Calculated properties

the gas-phase dissociative ionization e⁻ + Ti(NH2)3(NMe2) → Ti(NH2)3 + NMe2⁺ + 2 e⁻; B2GP-PLYP-D3(BJ)//ωB97X-D3(BJ) (remark: not checked against measurements; a ground state's spin is unsure; the ion is taken intact, though it has a lower isomer); thermochemical threshold energy at 0 K 12.19 eV
indium arsenide (InAs) in F-43m, #216, slip by 1/2[1-10] on the (111) plane, in the shuffle set, under 3% tensile strain along the plane's normal, counting the work against that constant stress; HSE06 on r2SCAN geometries (remark: not checked against measurements; the cell has little or no gap); unstable stacking fault energy (relaxed only along the normal) 912 mJ/m²